formula	space group	case	method	remark	result	measured
CrFeCl$_{4}$	Cm, monoclinic	(001)-plane biaxial strain: -2.4%	rev-vdW-DF2	-	DOS near E$_{F}$ (about ±0.2 eV) 0.524 states/eV per atom; spin polarization ratio near the Fermi energy -52.94 %; largest atomic spin magnetic moment 3.574 μB; strain energy 6.989 meV atom⁻¹; average in-plane normal stress (+ tensile, − compressive) -2.158 GPa	-
SbGaB$_{2}$N$_{4}$	Amm2, orthorhombic	-	PBEsol	-	V/N 10 Å³/atom	-
2H-SiC	-	under +2.25% shear between [1$\bar{1}$00] and [0001]	GFN1-xTB (tight binding)	-	computed electronic band gap 2.7 eV	unstrained SiC (2H, P63mc): band gap = 3.33 eV (indirect)
CuSeO$_{4}$	Cmcm, orthorhombic	-	PBE	-	largest atomic spin magnetic moment 0.637 μB	CuSeO4 (Pnma): ordered moment = 0.9 μB (for Cu, 7.2 K)
Ga$_{6}$InAs$_{3}$Sb$_{4}$	R3m, rhombohedral	-	PBE	-	mass density 5.228 g/cm3; average nearest-neighbour interatomic distance 2.593 Å; a-axis length 4.302 Å; lattice constant c 74.02 Å; mean bond length between the In site and its 4 nearest neighbours 2.743 Å	-
Li$_{2}$MgSn	P4/mmm, tetragonal	-	PBE	without LO-TO splitting	maximum zone-center phonon frequency (no LO-TO splitting) 342 cm⁻¹	-
TaMoP₂Cl₂	#187	at a pressure of 2 GPa	LDA (VWN)	-	DOS near E$_{F}$ (about ±0.2 eV) 0.640 states/eV per atom	-
Mo$_{3}$TiSe$_{8}$	Pmm2, orthorhombic	-	GFN1-xTB (tight binding)	-	V/N 20 Å³/atom	-
W$_{4}$Se$_{5}$Te$_{3}$	Cm, monoclinic	-	optB88-vdW	-	E$_{form}$ -0.3 eV per atom	-
Ti$_{2}$VMoN$_{2}$	Imm2, orthorhombic	+1% strain applied along the [010] axis	LDA	-	DOS near E$_{F}$ (about ±0.2 eV) 0.699 states/eV per atom; strain energy 1.199 meV atom⁻¹; uniaxial stress (tension positive) 3.909 GPa	-
VRuNb$_{2}$O$_{8}$	Immm, orthorhombic	(001)-plane biaxial strain: +1%	MACE-MPA-0 (machine-learned potential)	-	strain energy 3.343 meV atom⁻¹; average in-plane normal stress (+ tensile, − compressive) 4.572 GPa	-
AlBN$_{2}$	R3m, rhombohedral	+0.5% strain applied along the [0001] axis	PBEsol	-	CBM effective mass 0.42 mₑ	-